Formula; Space group; Theory; Remark; Total magnetic moment per atom [μB per atom]
InAsSe; Pnma; r²SCAN+rVV10; -; 0.00
Ca2Pd2Ag; Immm; DFT-r2SCAN; -; 0.00
Mn3V2O8; Cmce; DFT-r2SCAN; -; 0.00
BiMgSe2I; C2/m; DFT-r2SCAN; -; 0.00
Ni6Zn2B; Fm-3m; r²SCAN+rVV10; the magnetic order is undecided; 0.06
ThTiSi3; P63/mmc; DFT-r2SCAN; -; 0.00
Cu16Cd7ZnO32; I-4; r²SCAN+U; -; 0.00
kesterite Cu2ZnGeS4; I-4; r²SCAN+rVV10; -; 0.00
SrPd6HgBi4; P-1; DFT-r2SCAN; -; 0.00
SrSi2B2O8; P-1; r²SCAN+rVV10; -; 0.00
HgC2S2O6F6; R-3; HSE06+D3; -; 0.00
Ga7Ta8ReF48; P1; DFT-r2SCAN; the magnetic order is undecided; 0.09